At the DFT-r2SCAN level, a Cr dopant on a Mg site (site 1 of 2) in orthorhombic Mg3O8V2 (Cmce) (sublattice concentration 1/6) shows a total spin magnetic moment of the cell of 4 μB.
According to DFT-r2SCAN, an As dopant on an O site in scheelite GeHfO4 (sublattice concentration 1/16) has a total spin magnetic moment of the cell of 1 μB and a largest single-site spin moment (m_max) of 0.211 μB.
According to rMS-RPBEl, an Ag dopant on an Ir site in rhombohedral Ca4IrO6 (R-3c) (sublattice concentration 1/4) (remark: doubtful: the moment doesn't fit the electron count, so bands are partly filled on this k-mesh) has a total spin magnetic moment of the cell of 4.36 μB and a largest single-site spin moment (m_max) of 0.797 μB.
According to r2SCAN+D3(BJ)-ATM, a neutral O interstitial in tetragonal Cl3CuRb (I4/mmm) (30-atom host supercell) has a total spin magnetic moment of the cell of 0.057 μB and a largest single-site spin moment (m_max) of 0.454 μB.
At the r2SCAN+D3(BJ)-ATM level, an Au dopant on a Zr site in cubic La2O7Zr2 (Fd-3m) (sublattice concentration 1/8) shows a total spin magnetic moment of the cell of 1 μB and a largest single-site spin moment (m_max) of 0.364 μB.
At the PBEsol+SOC level, a neutral Rb vacancy defect (12-fold site) in tetragonal NaO2Rb5Te (P4/mmm) (36-atom host supercell) (remark: doubtful: the moment doesn't fit the electron count, so bands are partly filled on this k-mesh) shows a total spin magnetic moment of the cell of 0.708 μB, a largest single-site spin moment (m_max) of 0.273 μB and a magnitude of the largest atomic orbital magnetic moment of 0.002 μB.
At the DFT-HSE06 level, a Pt dopant on a Li site in orthorhombic AsLi2NaO4 (Pmn21) (Pt doping level: 25%) (remark: doubtful) shows a total spin magnetic moment of the cell of 0.333 μB and a largest single-site spin moment (m_max) of 0.247 μB.
At the DFT-PBEsol level, Cd substituting for In (site 1 of 3) in In3GaAl3N7 (Cm) (1 in 6) (remark: doubtful) shows a total spin magnetic moment of the cell of 0.499 μB and a largest single-site spin moment (m_max) of 0.093 μB.
According to rev-vdW-DF2, a Rh dopant on a Sn site in cubic BaO3Sn (Pm-3m) (sublattice concentration 1/8) has a total spin magnetic moment of the cell of 1 μB and a largest single-site spin moment (m_max) of 0.560 μB.
At the TASK level, a neutral Sn vacancy defect in rhombohedral Al2CdO6Sn (R3) (40-atom host supercell) shows a total spin magnetic moment of the cell of 4 μB and a largest single-site spin moment (m_max) of 0.595 μB.
At the vdW-DF-C09 level, Ir substituting for Si in SrSiO3 (Pm-3m) (1 in 8) shows a total spin magnetic moment of the cell of 1 μB.
At the PBEsol+SOC level, Zr substituting for Ga in zinc-blende GaP (F-43m) (1 in 16) (remark: doubtful: the moment doesn't fit the electron count, so bands are partly filled on this k-mesh) shows a total spin magnetic moment of the cell of 0.850 μB, a largest single-site spin moment (m_max) of 0.380 μB and a magnitude of the largest atomic orbital magnetic moment of 0.017 μB.
At the DFT-PBEsol level, Ge substituting for P (site 2 of 2) in GaAl6P4As3 (Imm2) (1 in 8) (remark: doubtful) shows a total spin magnetic moment of the cell of 0.191 μB and a largest single-site spin moment (m_max) of 0.032 μB.
At the DFT-r2SCAN level, As substituting for Rh in CrRh3 (Pm-3m) (1 in 24) (remark: doubtful: a reported test of magnetic order or of stability may not show what is said of it) shows a total spin magnetic moment of the cell of 13.73 μB.
According to DFT-PBEsol, a Bi dopant on a Ge site (4-fold site) in monoclinic CaGe2O5 (sublattice concentration 1/8) (remark: doubtful: the moment doesn't fit the electron count, so bands are partly filled on this k-mesh) has a total spin magnetic moment of the cell of 0.778 μB and a largest single-site spin moment (m_max) of 0.148 μB.
According to DFT-r2SCAN, a neutral H vacancy (3-fold site) in CsPH (P1) (36-atom cell) has a total spin magnetic moment of the cell of 1 μB and a largest single-site spin moment (m_max) of 0.233 μB.